Simulation summary

GGA-PBEsol run on Li2O in Pnma, (010) surface, 6.2 Å film finished: electron affinity = 1.24 eV
SevenNet-0 (machine-learned potential) run on rhombohedral Ca3LaNi8 in R3m, no. 160, neutral vacant Ca site (next to 1 Ca, 3 La and 12 Ni), 36-atom simulation cell, with respect to the elemental phases finished: formation energy = 0.35 eV
r²SCAN run on tetragonal Ta4Nb3W in P4/mmm, no. 123, neutral vacant W site, 32-atom simulation cell finished: mean outward shift of the defect site's first shell of neighbours = -0.019 Å, largest shift of a host atom = 0.039 Å
GGA-PBEsol run on hexagonal Sc6ZnTe2 (10-10) surface in P-62m, no. 189, 6.7 Å slab finished: density of states within about 0.2 eV of the Fermi level = 1.371 states/eV per atom
r²SCAN+D3(BJ)-ATM run on tetragonal MgLa2InN in P4/mmm, no. 123, neutral vacant Mg site, 30-atom simulation cell, with respect to the elemental phases finished: formation energy = 1.30 eV
r²SCAN+rVV10 run on hexagonal Hf2Fe3Sn in P63/mmc, no. 194, neutral vacant Sn site, 36-atom simulation cell finished: density of states within about 0.4 eV of the Fermi level = 0.636 states/eV per atom, spin polarisation near the Fermi level = -22.66 %, net spin moment of the cell = 29.17 μB, largest spin moment on one atom = 2.474 μB
optPBE-vdW run on orthorhombic BaBi2O6 (0 1 0) surface in Fddd, no. 70, 4.0 Å slab finished: ionization energy = 6.91 eV
HSE run on RuAgF6 in P-31c, O substituting for F, 2.78% O (remark: doubtful) finished: calculated widest gap near the Fermi level = 1.875 eV